DFT results

Crystal  Symmetry  Method  Computed band gap [eV]
Fe₅WSi₄  P4/mmm, #123  HSE06  0.00